DFT results

ZnTeMoO6 (P21212) was studied in r2SCAN+rVV10, where its theoretical lowest direct band-gap energy E_dir equals 3.319 eV. A neutral B-on-Pd antisite (13-fold site) in CaYPd8B2 (P-31m) (36-atom cell) was studied in r2SCAN, where its largest host-atom relaxation distance equals 0.812 Å. The (010) surface of CaMgF4 (C2/c) (10.8 Å film) was studied in HSE06, where its theoretical lowest direct band-gap energy E_dir equals 8.811 eV. Within PBEsol, substitutional tin on the aluminum site (SnAl) in trigonal yttrium copper aluminum silicide (Y₃CuAl₃Si₂) (P31m) (1 in 9) is found to have an energy of substitution of 0.23 eV. The (100) facet of monoclinic indium bismuth oxide (In₂BiO₅) (C2/c) (10.3 Å film) was studied in PBEsol+D3(BJ) (remark: doubtful: the cell's symmetry or starting geometry may have kept it from a lower structure), where its near-Fermi-level density of states (DOS, window half-width ≈ 0.2 eV) equals 0.349 states/eV per atom. Within PBEsol+SOC, substitutional iron on the copper site (FeCu) in monoclinic GeCu₂O₄ (C2/c) (1 in 8) (remark: doubtful: the moment doesn't fit the electron count, so bands are partly filled on this k-mesh) is found to have a net spin magnetic moment per cell of 3.816 Bohr magnetons, a maximum site-projected spin moment of 3.806 Bohr magnetons and a magnitude of the largest atomic orbital magnetic moment of 0.059 Bohr magnetons. a (001)-oriented orthorhombic Fe-Pt-Ni compound Fe₆Pt₅Ni surface (Immm) (11.2 Å film) was studied in PBEsol+DMFT, where its theoretical band gap equals 0.00 eV. a (110)-oriented orthorhombic Ti-V compound TiV₃ surface (Cmcm) (9.9 Å film) was studied in rVV10, where its E_vac − E_F equals 3.74 eV.